DFT results

PW91 predicts that V2CN in P3m1 (on the lattice of Nb2CN) has a magnetic moment of 0.5 μB per atom.